Crystal	Symmetry	System	Method	Result
monoclinic Hg₃AsI₃	No. 6	-	DFT (PBEsol)	shear modulus (Hill average) 4.76 GPa; Young's modulus (Hill average) 12.69 GPa; Poisson's ratio (Hill average) 0.334; longitudinal speed of sound in a polycrystal 1.666 km/s; transverse speed of sound in a polycrystal 0.832 km/s
hexagonal Nb₂NiAl₃	No. 194	+2.4% biaxial strain in the (10-10) plane	DFT (PBEsol)	density of states within about 0.4 eV of the Fermi level 0.528 states/eV per atom; energy relative to the unstrained cell 17.86 meV/atom; mean in-plane stress, positive in tension 8.007 GPa